{"formula": "orthorhombic ZrTaN3", "sg": "Pnma, No. 62", "xc": "r²SCAN", "atomic volume [A^3/atom]": 11.5}